H2O adsorbed on a full inhibitor layer of CF3COOH (bound by CF3COOH + OH* → C2O2F3* + H2O; 4.2 per nm²) on a-HfO2 (6.7 OH/nm²) (simulation cell cross-section 1.19 nm²) was studied in transition-state theory on optB88-vdW//r²SCAN+rVV10 (remark: r2SCAN+rVV10 missed its lab check on layers' densities and losses; one patch of a glass that a learned potential made), where its Arrhenius activation energy of molecular desorption (250 °C) equals 1.09 eV, its log10 of the rate constant of molecular desorption in s⁻¹ (150 °C) equals 3.7, its log10 of the rate constant of molecular desorption in s⁻¹ (250 °C) equals 6.1, its log10 of the rate constant of molecular desorption in s⁻¹ (350 °C) equals 7.8 and its log10 of the rate constant of molecular desorption in s⁻¹ (450 °C) equals 9.0.
Within transition-state theory on HSE06-D3(BJ)//r²SCAN+rVV10, HfCl4 adsorbed on a full inhibitor layer of octylphosphonic acid (bound by OctPO3H2 + OH* → PC8H18O3* + H2O; 4.1 per nm²) on amorphous SiO2 with 4.1 OH per nm² (1.45 nm² cell) (remark: not checked against measurements; one patch of a glass that a learned potential made; the slab has a lower form; with estimated vibrations) is found to have a Arrhenius activation energy of molecular desorption (250 °C) of 0.46 eV, a log10 of the rate constant of molecular desorption in s⁻¹ (150 °C) of 10.9, a log10 of the rate constant of molecular desorption in s⁻¹ (250 °C) of 12.0 and a log10 of the rate constant of molecular desorption in s⁻¹ (350 °C) of 12.7.